Calculated properties

Task: estimate the r2SCAN result for Ca2MgAu4Zn3 [P-4m2].
Answer: density of electronic states at ε$_F$ 0.37 per eV per atom

Q: What does r2SCAN give for NaSi$_3$As$_3$ [Pbam]?
A: The volume is 23.6 Å³/atom.

Task: estimate the r2SCAN result for HfTa$_2$Sb [Cmcm].
Answer: ⟨V$_{Bader}$⟩(Hf) 16.7 Å^3, ⟨V$_{Bader}$⟩(Ta) 17.9 Å^3 and ⟨V$_{Bader}$⟩(Sb) 27.1 Å^3

Task: estimate the r2SCAN result for Sc2Ir5AlSi2 [P4/mbm].
Answer: lightness in the CIE L*a*b* color space 77, a* (CIELAB colour) 1, b* value 10 and CIELAB chroma C* 10